First-principles data

Ti3Mo3Ru7 [R3m], Hf substituting for Mo (next to 4 Mo and 12 Ru), 1 in 12
functional: r2SCAN+SOC
substitution energy: -2.15 eV

ZnSn7O8 [Amm2], neutral missing tin atom (site 5 of 5), 32-atom supercell, referenced to the pure elements
functional: HSE06+D3(BJ)
remark: doubtful: it includes the strain energy of another functional's geometry
formation energy: 3.39 eV

Co2Pd2Ni5 [C2/m], (100) surface, 10.2 Å film
functional: HSE06
net magnetic moment: 1.06 μB/atom

Pd8Mg (100) surface [I4/mmm], 12.4 Å slab
functional: r2SCAN
work function: 4.64 eV